{"compound": "theta-Al2O3", "space_group": "C2/m", "system": "pair made of magnesium at the aluminum position and hafnium at the aluminum position (Mg(Al)–Hf(Al)), +1 charge state, spin-1/2, at Al sites with 6 and 6 O neighbors at average distances of 1.93 and 1.93 Å respectively, near-C1 symmetry", "method": "r2SCAN on HSE06 geometries", "remark": "HSE06, which gave the structure, may spread the hole too far", "net spin on all the Al atoms [electrons]": -0.02, "net spin on all the Hf atoms [electrons]": 0.00, "net spin on all the Mg atoms [electrons]": 0.00, "net spin on all the O atoms [electrons]": 1.02}